When Au4Hg3Zn (space group P4/mmm) is calculated with r²SCAN, the net magnetic moment μ is 0.00 Bohr magnetons per atom.
When GeSe2 (space group P42/nmc) is calculated with r²SCAN+rVV10, the net magnetic moment μ is 0.00 Bohr magnetons per atom.
When Zr₄Hf₈MgLi₃N₁₆ (space group I4/mmm) is calculated with GGA-PBEsol, the net magnetic moment μ is 0.00 Bohr magnetons per atom.
When BiCa₅LiS₂F₁₀ (space group I4mm) is calculated with r²SCAN+rVV10, the net magnetic moment μ is 0.00 Bohr magnetons per atom.
We ran r²SCAN on Cs₂Al₂CH₂Te₃ (space group P2/c) and found that its net magnetic moment μ is 0.00 Bohr magnetons per atom.
We ran r²SCAN on CaTe (calcium telluride) (space group P6₃/mmc) and found that its net magnetic moment μ is 0.00 Bohr magnetons per atom.
When GaVO₄ (gallium vanadate) (space group P2/c) is calculated with r²SCANh, the net magnetic moment μ is 0.00 Bohr magnetons per atom.
When Cs2Ni2Mo3O12 (space group P213) is calculated with r²SCAN+U (remark: the magnetic order is undecided), the net magnetic moment μ is 0.00 Bohr magnetons per atom.
When CuPt₂ (space group P3̄m1) is calculated with optB86b-vdW, the net magnetic moment μ is 0.00 Bohr magnetons per atom.
We ran r²SCAN0 on MgBa₂F₆ (space group P3̄m1) and found that its net magnetic moment μ is 0.00 Bohr magnetons per atom.
We ran r²SCAN on ReTaSi₄ (space group P4/mmm) and found that its net magnetic moment μ is 0.00 Bohr magnetons per atom.
When Sb₃O₆B (space group P6₃/m) is calculated with HSE, the net magnetic moment μ is 0.00 Bohr magnetons per atom.